Calculated properties

clean Mo(110) surface, reaction TiCl4 → TiCl2* + Cl* + Cl* (in which further bonds part too), 1.12 nm² slab cell, gas phase at 10 Pa by transition-state theory on rev-vdW-DF2//r²SCAN+rVV10 (remark: this method missed its lab check on sticking probabilities; a higher saddle may lie on the way; an unconfirmed saddle; other bonds change too; the saddle may be that of another motion; with estimated vibrations) -> log10 of the rate constant of the reverse reaction in s⁻¹ at 250 °C 11.5
clean W(110) surface, reaction HfCl4 → HfCl3* + Cl* at a full inhibitor layer of trichloro(propyl)silane (bound by Si(nPr)Cl3 → SiC3H7* + 3 Cl*; 1.3 per nm²), 1.48 nm² slab cell, gas phase at 10 Pa by transition-state theory on rev-vdW-DF2//r²SCAN+rVV10 (remark: not checked against measurements; from a constrained structure, not a true saddle; the inhibitors move aside, over an unknown barrier; with estimated vibrations) -> log10 of the rate constant of the reverse reaction in s⁻¹ at 250 °C 7.0, log10 of the reaction probability per surface collision at 250 °C -0.2
clean Ru(0001) surface, reaction CCTBA → C12H9Co2O6* + H* (by C-H scission; CCTBA = dicobalt hexacarbonyl tert-butylacetylene), 1.01 nm² slab cell, gas phase at 10 Pa by transition-state theory on r²SCAN+rVV10 (remark: this method missed its lab check on sticking probabilities) -> log10 of the rate constant of the reverse reaction in s⁻¹ at 250 °C 5.4, log10 of the reaction probability per surface collision at 250 °C 0.0
clean Cu(111) surface, reaction [C5H7O2]* + HfI4 → I* + [C5H7O2]HfI3* at a full inhibitor layer of acetylacetone (enol) (bound by Hacac → C5H7O2* + ½ H2; 2.7 per nm²), 1.48 nm² slab cell, gas phase at 10 Pa by transition-state theory on r²SCAN+rVV10 (remark: not checked against measurements; a product has no bond to the surface, and might desorb; from a constrained structure, not a true saddle; the top may be a constrained point on the way into the layer; with estimated vibrations) -> log10 of the rate constant of the reverse reaction in s⁻¹ at 250 °C -14.3
amorphous HfO2 with 6.7 OH per nm², reaction FC6H4NH2 → FC6H4NH2* (which only swaps a proton with the surface), 1.19 nm² cell, gas at 10 Pa by transition-state theory on ωB97M-V//r²SCAN+rVV10 (remark: r2SCAN+rVV10 missed its lab check on sticking probabilities; a lower path may exist; one patch of a glass that a learned potential made; other bonds change too; the saddle may be that of another motion; the step only swaps a proton, and leaves the molecule whole) -> log10 of the rate constant of the reverse reaction in s⁻¹ at 250 °C 1.4
clean C54-TiSi$_2$(001) surface, reaction Hf(NMe2)4 → C8H23HfN4* + H* (by C-H scission; Hf(NMe2)4 = tetrakis(dimethylamido)hafnium) at a full inhibitor layer of butanethiol (bound by BuSH → C4H9S* + H*; 5.1 per nm²), 1.57 nm² slab cell, gas phase at 10 Pa by transition-state theory on r²SCAN+rVV10 (remark: not checked against measurements; a higher saddle may lie on the way; a product has no bond to the surface, and might desorb; an unconfirmed saddle; the slab has a lower form; with estimated vibrations) -> log10 of the rate constant of the reverse reaction in s⁻¹ at 250 °C -1.9
bare TiN(100), reaction [C2H3O2]* + Hf(NMe2)4 → NMe2* + [C2H3O2]Hf(NMe2)3* (Hf(NMe2)4 = tetrakis(dimethylamido)hafnium) at a full inhibitor layer of acetic acid (bound by AcOH → C2H3O2* + ½ H2; 5.6 per nm²), less one molecule per cell,, 1.78 nm² cell, gas at 10 Pa by transition-state theory on optB88-vdW//r²SCAN+rVV10 (remark: not checked against measurements; with estimated vibrations) -> log10 of the rate constant of the reverse reaction in s⁻¹ at 250 °C 10.2
amorphous Si3N4 with 4.3 NH2 and 4.3 NH per nm², reaction N-H* + MoO2(acac)2 → N-MoO2(acac)* + Hacac (MoO2(acac)2 = bis(acetylacetonato)dioxomolybdenum) at a full inhibitor layer of acetic acid (bound by AcOH + NH2* → C2H3O2* + NH3; 4.3 per nm²), less one molecule per cell,, 1.16 nm² cell, gas at 10 Pa by transition-state theory on optB88-vdW//r²SCAN+rVV10 (remark: not checked against measurements; its edge-sharing tetrahedra may be unusually reactive; one patch of a glass that a learned potential made; the slab has a lower form; with estimated vibrations) -> log10 of the rate constant of the reverse reaction in s⁻¹ at 250 °C 1.9, log10 of the desorption rate constant of the gaseous product in s⁻¹ at 250 °C 12.4, log10 of the reaction probability per surface collision at 250 °C -9.8